interstitially incorporated H close to where an amorphous SiO2 film meets a single layer of MoS2 (7.7 Å into the amorphous SiO2 from interface 2, bonded to 1 O at charge +1, bonded to 1 Si at charge -1) was studied in r2SCAN+rVV10 (remark: one site in one model; a metastable level in HSE06; the same calculation in HSE06 missed its lab check), where its energy separation from the monolayer MoS2 VBM up to the (0/-1) transition level equals 1.08 eV.
The etch step Cl2(g) → Cl (on a further Ge) + Cl (on the site's own Ge and its neighbour Ge), with the surface's Ge-Ge and Ge-Ge (the named bond) parted (the first reaction of Cl2 near the Ge-Ge chain bond of (*Ge)(*GeH)2GeCl) on Ge(110), with one H on each top Ge atom (1.36 nm² cell) was studied in HSE06-D3(BJ)//r2SCAN+rVV10 (remark: its k-points omit Γ, so the gap may be too wide), where its calculated electronic band gap of the thin slab prior to the step, with surface states included equals 2.47 eV, its pre-reaction highest occupied energy level of the slab with respect to vacuum equals -5.37 eV, its lowest unoccupied orbital energy of the initial slab on the absolute vacuum scale equals -2.90 eV, its calculated band gap of the thin slab at the transition state, including surface states equals 1.29 eV and its calculated electronic gap of the thin slab model with surface-bound products, counting surface states equals 1.90 eV.